First-principles data

| Crystal | Space group | System | Functional | Ionization energy [eV] |
|---|---|---|---|---|
| rhombohedral SnTe | R-3m, #166 | atomically thin sheet, 1L | r2SCAN meta-GGA | 4.60 |
| w-BN (10-10) | P63mc, #186 | film thickness 11.1 Å | DFT (PBEsol) | 6.47 |
| GeSe | - | atomically thin sheet | HSE06@PBE | 4.81 |
| trigonal InAl2N2P (11-20) | P3m1, #156 | film thickness 5.2 Å | DFT (PBEsol) | 5.11 |